Calculated properties

When EtI adsorbed on amorphous Al2O3 with 7.2 OH per nm² (undissociated, 0.90 molecules/nm²) is calculated with r2SCAN+rVV10 (remark: not checked against measurements; one small patch, and a learned potential made the glass; the surface is metastable, as it has a lower form), the adsorption energy (negative if bound) is -0.65 eV.

When Ti(OMe)4 adsorbed on bare C54-TiSi2(001) (undissociated, 0.64 molecules/nm²) is calculated with r2SCAN+rVV10 (remark: not checked against measurements; the thin slab distorts; counts from the monomer, though the vapour can be largely dimers; the surface is metastable, as it has a lower form; a bond of the surface opens), the adsorption energy (negative if bound) is -3.87 eV.

We ran r2SCAN+rVV10 on hexafluorobutadiene adsorbed on bare α-quartz SiO2(0001), closed by siloxane bridges (undissociated, 0.70 molecules/nm²) (remark: not checked against measurements) and found that its adsorption energy (negative if bound) is -0.46 eV.

When Co(CO)3(NO) adsorbed on bare Si(100), with buckled dimers (p(2×2)) (coverage 0.85 per nm², intact) is calculated with HSE06-D3//r2SCAN+rVV10 (remark: the same calculation in r2SCAN+rVV10 missed its lab check), the adsorption energy (negative if bound) is -2.59 eV.

We ran rev-vdW-DF2 on Si$_2$H$_6$* on Cl-precovered Rh(111), 6.0 Cl nm⁻² (1.01 nm² of surface per periodic cell) (remark: this method missed its lab check on clean surfaces; it may split as it lands) and found that its adsorption energy (negative if bound) is -0.33 eV.

We ran RPA+rSE@PBEsol//r2SCAN+rVV10 on H$_2$S on AlN(0001) terminated by a 3:1 mix of NH$_2$ and NH$_3$ on the top Al atoms (undissociated, 1.00 molecules/nm²) (remark: not checked against measurements; the slab has an unscreened polarization field) and found that its adsorption energy (negative if bound) is -0.21 eV.

When HF adsorbed on Si-terminated Mo3Si(110) is calculated with optB88-vdW//rev-vdW-DF2 (remark: the same calculation in rev-vdW-DF2 missed its lab check), the adsorption energy (negative if bound) is -0.26 eV.

When HN(CH3)2 adsorbed on Co(0001) is calculated with rev-vdW-DF2 (remark: this method missed its lab check), the adsorption energy (negative if bound) is -1.10 eV and the formation energy (against CH4(g), NH3(g) and H2(g)) is 0.79 eV.